- barium lanthanum indium sulfide Ba3LaInS6 (space group R-3c, rhombohedral): r2SCAN and r2SCAN+rVV10 high-frequency dielectric constant ε∞ 5.42, ionic dielectric constant ε_ion 9.46, optical refractive index 2.33, optical birefringence 0.107, R (below Eg) 0.159, electronic polarisability 42.8 Å³ per formula unit